Calculations on P diffusing outward at the Si/Ti-terminated (131) surface of TiSi2 in the C54 structure (axes a < b < c, 1.4 P atoms/nm², from its most stable site 2.15 to 4.3 Å deep to that up to 2.15 Å deep) with RPBE on rescaled rev-vdW-DF2 geometries (remark: not checked against measurements; metastable, as a structure with a displaced host atom lies over 1 eV lower; the saddle leads to a state with a displaced host atom; not the effective barrier, as the route passes a lower minimum that would trap the atom) yield an ETS − EIS without zero-point energy of 0.06 eV.
With PBEsol on HSE06 geometries, we obtain for a Be dopant on an Al site next to a N-site vacancy in w-aluminum nitride (spin-1/2 center with charge -1, near-Cs symmetry) a net unpaired spin on all aluminum atoms combined of 0.70 electrons, a net unpaired spin on all beryllium atoms combined of 0.01 electrons and a net unpaired spin on all nitrogen atoms combined of 0.29 electrons.
With DFT-r2SCAN, we obtain for a Re dopant on a Mo site next to a S-site vacancy in 2H-molybdenum disulphide (2H polytype, at the measured lattice, charge +1, atom: S with 1 Re at 2.37 Å and 2 Mo at 2.40 to 2.41 Å, 2.4 Å from the defect) a S Bader charge q (ground state) of -0.54 e and a change in S Bader charge relative to the perfect crystal of 0.08 e.
Calculations on the I adatom on Rh(111) at an initial EtCp coverage of 1.9 nm⁻² (surface cell area 1.57 nm²) with rev-vdW-DF2 yield a total net Bader charge summed over the adsorbate atoms of -0.13 e, a work function change upon adsorption, ΔΦ of 0.03 eV and a wavenumber of the stiffest harmonic adsorbate mode of 116 cm^-1.
Calculations on non-polar orthorhombic (Pbcn) HfO2 with Al on 3.12% of the cation sites and V on 3.12% of the cation sites (stress-free, one quasi-random Hf30AlVO64 cell) with r2SCAN+rVV10 yield an average Bader charge of Al of 2.60 e, an average Bader charge of Hf of 2.74 e, an average Bader charge of V of 2.39 e and an average Bader charge of O of -1.36 e.
With HSE06 ΔSCF on r2SCAN+rVV10 geometries, we obtain for an Al atom (bonded to 3 N, and to 3 O of the surface) of intact adsorbed Al(NMe2)3 on clean α-Al2O3(0001) (coverage 0.73 × 10¹⁴ cm⁻²) (remark: its lab check passed, but had no case like this; partly dissociated, with a bond stretched by over 18%; its calibration, in a metal, may not carry over) an Al 2p3/2 binding energy (referenced to the vacuum level of the adsorbate-free surface, calibrated to one measured line) of 79.78 eV.
Calculations on an O atom (neighbours Ga at 1.84 Å (which has 4 O), Zn at 1.92 Å (4 O), In at 2.20 Å (6 O)) in a-InGaZnO (In:Ga:Zn = 2:2:1) (quenched structure 7, no defects, broadening of 1 eV, energy axis shifted so the ZnO peak matches experiment) with r2SCAN with half a core hole (remark: such values missed their lab check; a learned potential made the glass) yield an oxygen K-edge XAS onset (0.25 Mb cross-section threshold) of 531.85 eV, a normalized first moment of the O K-edge XAS spectrum over 528–548 eV of 539.14 eV, an energy of the 1st of 4 peaks in the oxygen K-edge X-ray absorption spectrum of 533.8 eV, an O K-edge absorption peak energy (2nd of 4 peaks) of 536.9 eV, an O K-edge XAS peak energy E_peak (3rd of 4) of 538.9 eV and an oxygen K-edge absorption peak energy (4th of 4 peaks) of 547.0 eV.
Calculations on intact adsorbed SF4 on pristine Cu(111) (coverage 1.14 × 10¹⁴ cm⁻²) with r2SCAN on r2SCAN+rVV10 geometries yield a Φ_(surface+adsorbate) of 4.96 eV.
With LAK on r2SCAN geometries, we obtain for an O atom (bonded to 3 In; to 4 In without the defect; 2.90 Å from the defect) at an O vacancy with one H 2.1 Å away (charge -1; as H on metal; the missing O was bonded to 2 In and 2 Zn; the metals nearest to the vacant site are Zn at 1.7 Å, In at 2.0 Å, Zn at 2.3 Å, In at 2.6 Å and Zn at 2.6 Å) in amorphous In-Zn oxide (In:Zn = 1:3) (remark: such values missed their lab check; a learned potential made the glass; it may ionize in a larger cell; metals trap two of the electrons, and in HSE06 such forms are almost never as stable as charge +1) a ¹⁷O NMR quadrupolar coupling parameter C_Q of 4.02 MHz.
Calculations on an O atom (neighbours Ga at 1.83 Å (which has 5 O), Ga at 1.86 Å (5 O), In at 2.17 Å (6 O)) in amorphous oxide of In and Ga in the atomic ratio 1:2 (quenched structure 6, no defects, broadening of 1 eV, energy axis shifted so the ZnO peak matches experiment) with LAK with a full core hole on r2SCAN geometries (remark: such values missed their lab check; a learned potential made the glass) yield an oxygen K-edge XAS onset (0.25 Mb cross-section threshold) of 532.25 eV, a normalized first moment of the O K-edge XAS spectrum over 528–548 eV of 538.96 eV, an energy of the 1st of 3 peaks in the oxygen K-edge X-ray absorption spectrum of 534.1 eV, an O K-edge absorption peak energy (2nd of 3 peaks) of 537.0 eV and an O K-edge XAS peak energy E_peak (3rd of 3) of 539.2 eV.
With harmonic transition-state theory on RPBE//rev-vdW-DF2, we obtain for the reaction CHCHCCHO* → CHCHCCH* + O* on Ir(100) (remark: the barrier may be too low, as DFT didn't follow the whole path) a log10 of the forward rate constant in s⁻¹ at 200 °C of 2.2, a log10 of the forward rate constant in s⁻¹ at 300 °C of 4.2, a log10 of the forward rate constant in s⁻¹ at 400 °C of 5.5 and a common logarithm of the rate constant of the back reaction in s⁻¹ per site, at 300 °C and unit coverages of 3.0.
Calculations on GaAlAs2 (P-4m2) with C on 3.12% of the As sites (6.8×10²⁰ cm⁻³) (ordered alloy, periodic array of neutral dopants, at the undoped r2SCAN lattice, no spin-orbit coupling) with HSE06 on r2SCAN geometries (remark: not checked against measurements) yield an energy separation of the Γ valley from the lowest conduction band minimum in the undoped crystal of 0.051 eV, a dopant-induced change in the offset of the zone-center conduction valley from the band edge of -0.069 eV, an energy of the conduction valley at 0.94 along Γ→M above the CBM, undoped host of 0.254 eV and a change on doping in the energy of the conduction valley at 0.94 of the way from Γ to M relative to the band edge of 0.029 eV.
With r2SCAN+rVV10//rev-vdW-DF2, we obtain for Si3H8* → SiH3SiHSiH3* + H* on Ni/Si-terminated NiSi(111) with 2.6 preadsorbed PF3 per nm² (surface cell area 1.16 nm²) (remark: the same calculation in rev-vdW-DF2 missed its lab check on clean surfaces' barriers; an adsorbed state may be short-lived) an activation barrier relative to the adsorbed reactant of 0.12 eV.
Calculations on aqueous-phase [Ta(H3SiO4)2(OH)4]− (octahedral, singlet, ligand bound by 2 O, protonated at O ×6; ligand, in any protonation state: silicate) with B3LYP-D4/C-PCM with no outer waters yield a maximum harmonic vibrational wavenumber of 3836 cm^-1.
Calculations on fluorite CoSi2 Σ9 (221)[1-10] symmetric tilt grain boundary with Mn replacing Si (solute coverage 2.36 atoms/nm²) with PBEsol + Landauer transport (remark: the same calculation in r2SCAN missed its lab check on pure metals' clean boundaries; what a magnetic solute adds depends strongly on the functional; may not be converged) yield a solute-induced increase in specific grain boundary resistance of 0.84 fΩ m², a Sharvin-corrected specific resistance of 2.74 fΩ m², an electron reflection coefficient R (mean) of 69.2 % and a ballistic Landauer conductance per unit area of 0.2527 ×10¹⁵ S/m².
Calculations on fluorinated anatase TiO2(001), with 4.7 terminal F per nm², after adsorbing 3.1 HF per nm² (1.28 nm² cell) with HSE06//r2SCAN+rVV10 (remark: a rebuilt layer, which a real surface needn't reach) yield a valence band maximum of the slab's upper half relative to vacuum of -8.95 eV and a conduction band edge of the slab's upper half on the absolute (vacuum) scale of -5.09 eV.
Calculations on the reaction P-O + CH3OH → P-OCH3 + H-O of one molecule with one P-O bond in borophosphosilicate glass with a 3:2:14 molar ratio of boron to phosphorus to silicon (model composition Si28B6P4O75) (for one 1.59 Å bond taken as typical, with O (linking 1 P and 1 Si at 129°) displaced from the attacked P (4-fold coordinated by O)) with r2SCAN+rVV10 (remark: the glass is a bond-switching model; other bonds change too; the highest of 3 saddles; the H passes by way of another atom; a higher saddle may lie on the way) yield a zero-point energy correction to the transition-state energy relative to the free gas and the empty glass of 0.05 eV.
With DFT-HSE06, we obtain for a Ge dopant on a Si site next to a Hf dopant on a Si site in β-silicon nitride (charge -1, spin 1/2, about C1 symmetry, nucleus: Si with 4 N at 1.68 to 1.78 Å, 2.89 Å from the atom with the most spin, the higher in isotropic coupling's size of 2 such) (remark: this charge is never the stable one) an atomic spin population (Voronoi partitioning) of 0.111 electrons, a PAW-sphere p spin population of the atom of 0.015 electrons and a d-projected spin magnetization within the atom's PAW sphere of 0.020 electrons.
With harmonic transition-state theory on r2SCAN+rVV10//rev-vdW-DF2, we obtain for the reaction MoHCp(CO)3* → MoH(CO)3* + (Cp)* on Mo(110) precovered with 11.4 O per nm² (surface cell area 1.75 nm²) (remark: the same calculation in rev-vdW-DF2 missed its lab check on clean surfaces' barriers; a bond is so stretched that an adsorbate may be little more than its pieces; it may split as it lands; the layer has a lower arrangement that the search missed; the barrier may be far too high, as the path may not begin at the reactant's lowest pose; the layer rearranges into a higher form than its reference, and a lower one may exist; DFT didn't follow the whole path; may be too fast, as any rise to the separated fragments isn't counted) a log10 of the forward rate constant in s⁻¹ at 200 °C of -33.1, a log10 of the forward rate constant in s⁻¹ at 300 °C of -25.0 and a log10 of the forward rate constant in s⁻¹ at 400 °C of -19.3.
With LC-ωPBE-D3(BJ)/SMD//B3LYP-D4, we obtain for the breaking of the Si-O bond in a cluster model of SiO2, Si(OH)2F-OSi(OH)3, on reaction with HF in the aqueous phase (microsolvated by 6 extra waters, 1 mol/L etchant, associative route) (remark: this method missed its lab check) a G(reactant complex) − G(separated reactants) at 25 °C of 9.8 kJ mol⁻¹, a Gibbs free energy of the first transition state (Si-F bond formation) relative to the separated reactants at 25 °C of 35.5 kJ mol⁻¹, a Gibbs free energy at 25 °C of adduct intermediate Int1 referenced to the infinitely separated reactants of 11.1 kJ mol⁻¹, a Gibbs free energy of the second transition state (H transfer) relative to the separated reactants at 25 °C of 37.0 kJ mol⁻¹, a Gibbs free energy change from the separated reactants to the second intermediate, an adduct, at 25 °C of 38.0 kJ mol⁻¹ and a ΔG(separated reactants → Si-O cleavage TS3) at 25 °C of 41.3 kJ mol⁻¹.
Calculations on W-on-Hf substitution near the interface between an amorphous HfO2 overlayer and a WS2 monolayer (within a-HfO2, 2.2 Å beyond interface 1, first shell of 7 O) with HSE06+D3(BJ) (remark: one site in one model; the defect moves or rebonds away from this site) yield a net spin polarization N↑ − N↓ in charge state -1 of 1 μB, a minimum bond length at the W atom (W–H bond), charge state -1 of 1.686 Å, an intrinsic atomic orbital charge, W atom, q = -1 of 1.60 e and a highest Hirshfeld atomic spin density, on W, q = -1 of 0.81 μB.
With DD-RSH-CAM, we obtain for a Li dopant on an In site in ordered In0.125Al0.875N (Cm) (chemically ordered alloy) a no-phonon line energy for electron trapping by the defect in charge state -1 of 2.79 eV, a Franck-Condon shift dFC for capture of an electron by a center of charge -1 of 0.94 eV, a mean energy of the phonons coupled to electron capture by a center of charge -1 of 74 meV, a lower bound on the electron–phonon coupling strength (Huang–Rhys S) for electron capture at defect charge -1 of 12.8, a classical CC-diagram barrier to nonradiative electron trapping by a defect of charge -1 of 0.90 eV and a peak emission energy Eem for electron capture at charge -1 (if radiative) of 1.84 eV.
With ωB97M-V//r2SCAN+rVV10, we obtain for the reaction O-W(NtBu)2(NMe2)* + H2O → O-W(NtBu)2(OH)* + HNMe2 (co-reactant's ligand exchange; following O-H* + W(NtBu)2(NMe2)2 → O-W(NtBu)2(NMe2)* + HNMe2; the grafted W is bonded to two O of the surface) on hydroxylated monoclinic HfO2(-111), with 2.3 terminal OH and 2.3 bridging OH per nm² (1.31 nm² cell) (remark: not checked against measurements) an E_ads of the unreacted molecule (negative = bound) of -1.31 eV, an energy of reaction between isolated reactants and isolated products of -0.25 eV, a reaction energy at the most stable site found, from separated reactants to separated products of -0.49 eV, an energy of the adsorbed products relative to the separated reactants, before desorption of -1.03 eV and a desorption energy of the gaseous product of 0.78 eV.
With CCSD(T)//ωB97X-D3(BJ), we obtain for the gas-phase dissociation GeMe3(OSiH3) → GeMe3 + SiH3O (remark: not checked against measurements) a bond strength (BDE, 0 K) of 4.96 eV.
With harmonic transition-state theory on optB88-vdW//rev-vdW-DF2, we obtain for bond scission in Al(CH3)2Cl* to give Al(CH3)Cl* and CH3* on the Al3Sc(111) slab terminated by Al and Sc and precovered with scandium at 10.3 atoms/nm² (surface cell area 1.16 nm²) (remark: the same calculation in rev-vdW-DF2 missed its lab check on clean surfaces' barriers; the surface itself rearranges; the program warned about an electronic state; an adsorbed state may be short-lived; it may split as it lands; the barrier may be too high, as the path starts above the reactants' lowest state; may be too fast, as any rise to the separated fragments isn't counted) a log10 of the forward rate constant in s⁻¹ at 200 °C of 6.3, a log10 of the forward rate constant in s⁻¹ at 300 °C of 7.6 and a log10 of the forward rate constant in s⁻¹ at 400 °C of 8.4.
Calculations on the Langmuir–Hinshelwood step WCl6* + BH2* → WCl5* + BH2Cl* on W(110) with harmonic transition-state theory on optB88-vdW//rev-vdW-DF2 (remark: the same calculation in rev-vdW-DF2 missed its lab check on barriers; only an estimate, as no saddle converged; further bonds break past the saddle) yield a log10 of the forward rate constant in s⁻¹ at 200 °C, per site at unit coverages of 12.5, a log10 of the forward rate constant in s⁻¹ at 300 °C, per site at unit coverages of 12.5, a log10 of the forward rate constant in s⁻¹ at 400 °C, per site at unit coverages of 12.5 and a common logarithm of the rate constant of the back reaction in s⁻¹ per site, at 300 °C and unit coverages of -11.5.
With r2SCAN+rVV10, we obtain for a short-circuited Mo(110)/HfO2(001)/Mo(110) capacitor with a polar Pca2_1 film (8 cation planes thick, bcc Mo strained to fit the film, abrupt single-domain model, polarization counted from cubic fluorite, with 1/2 O removed and 1/2 N added for each outermost cation at its top interface, polarized away from the top interface, at the interface that the polarization points toward) (remark: not checked against measurements) a film–electrode spacing, measured from the outermost cations to the first electrode plane of 2.58 Å, an electrode rumpling (first atomic layer) of 0.39 Å, a Bader charge per unit area of the electrode half nearer the interface of -0.26 e/nm², a mean Bader charge q_Bader of the film's outermost O of -1.25 e and a maximum height of the film's O atoms above its outermost cation plane of 0.86 Å.
With PBE0-D3(BJ)/SMD//B3LYP-D4 with no outer waters, we obtain for the aqueous conversion of [Sn(C2O4)2(H2O)2] (octahedral, singlet, ligand bound by 4 carboxyl O) to [Sn(C2O4)2(H2O)3] (pentagonal bipyramidal, singlet, ligand bound by 4 carboxyl O) (balanced by liquid water; ligand, in any protonation state: oxalate) (remark: not checked against measurements) a change in standard Gibbs free energy at 25 °C of 17.2 kJ mol⁻¹.
With DFT-HSE06, we obtain for a Sc dopant on a Mg site next to a Mg-site vacancy in MgO (magnesium oxide) (Fm-3m) (charge +2, spin 3/2, about C2v symmetry, nucleus: O with 5 Mg at 2.13 to 2.23 Å, with the most spin, mean of 2 alike) a ¹⁷O hyperfine coupling (Axx + Ayy + Azz)/3 of -15.0 MHz, an A_dip(¹⁷O) (A∥ = A_iso + 2A_dip) of -37.2 MHz, a nuclear quadrupole coupling constant of ¹⁷O of -14.0 MHz, a η_EFG of 0.01, an atomic spin population (Voronoi partitioning) of 0.753 electrons and a PAW-sphere s spin population of the atom of 0.011 electrons.
Calculations on La on Zr's site next to N on O's site in monoclinic ZrO2 (P21/c) (charge +3, spin 1/2, on the O site with 3 Zr at a mean 2.09 Å, about C1 symmetry, nucleus: O with 1 N at 1.36 Å and 3 Zr at 2.30 to 2.36 Å, 1.36 Å from the atom with the most spin) with r2SCAN on HSE06 geometries yield a nuclear quadrupole coupling constant of ¹⁷O of -12.2 MHz and an atomic spin population (Voronoi partitioning) of 0.126 electrons.
Calculations on polar orthorhombic (Pca21) Hf0.5Zr0.5O2 with La on 6.25% of the cation sites, Gd on 6.25% of the cation sites and compensating vacancies on 3.12% of the O sites (stress-free, one quasi-random Hf14Zr14La2Gd2O62 cell, single domain, axis 1 the long one and 3 along the polarization as counted from fluorite) with r2SCAN+rVV10 (remark: not checked against measurements) yield an elastic stiffness constant C44 of 76 GPa, an elastic stiffness constant C55 of 66 GPa and an elastic stiffness constant C66 of 97 GPa.
With DFT-HSE06, we obtain for Te on P's site next to a vacancy of Ga in zinc-blende GaP (F-43m) (in its lowest form at each charge) (remark: not checked against measurements) a V_rel (q = -1, EF = VBM) of 1.0 Å^3, a defect relaxation volume in charge state -1 at EF = E_CBM of 4.2 Å^3, a lowest (most negative or least positive) strain derivative of the formation energy among defect orientations, (001) biaxial tension, charge state -1, Fermi level at the valence band maximum of -7 meV/%, a (dE_f/dε_∥)_max over orientations, (001) biaxial strain, tension positive, q = -1, EF = E_VBM of -5 meV/%, a lowest slope of formation energy vs. tensile strain among defect orientations, uniaxial stress along [110], charge -1, Fermi level at the valence band maximum of -34 meV/% and a formation energy change per unit tensile strain under [110] uniaxial stress, highest value over orientations, q = -1, EF at the valence band maximum of 27 meV/%.